First-principles data

| Compound | Space group | Case | Functional | Result | expt. |
|---|---|---|---|---|---|
| orthorhombic SrCaZn2 | Pmc2_1 | - | r²SCAN | calculated density 3.70 g cm⁻³; ΔE vs. competing phases 20 meV/atom; cohesive energy of the solid 1.92 eV per atom; total density of states (TDOS) at EF 0.71 per eV per atom | - |
| rhombohedral Co2Ge3Se3 | R-3 | nonmagnetic calculation | r2SCAN+rVV10 | calculated density 6.74 g cm⁻³; cohesive energy of the solid 4.12 eV per atom | CoGe1.5Se1.5 (alloy, skutterudite-type, ordered anions, R-3): density = 6.65 g/cm³ (298 K, X-ray density) |
| stannite-type copper zinc silicon selenide | - | - | r2SCAN+rVV10 | calculated density 5.34 g cm⁻³; ΔE vs. competing phases 6 meV/atom; cohesive energy of the solid 3.67 eV per atom | Cu2ZnSiSe4 (orthorhombic wurtz-stannite, Pmn21): density = 5.25 g/cm³ (calculated from X-ray cell) |
| face-centered cubic cobalt | - | - | r²SCAN | calculated density 9.04 g cm⁻³; ΔE vs. competing phases 9 meV/atom; cohesive energy of the solid 4.70 eV per atom; total density of states (TDOS) at EF 0.61 per eV per atom | density = 8.8 g/cm³ (fcc, 298 K), cohesive energy = 440 kJ/mol (fcc, heat of atomization at 298 K) |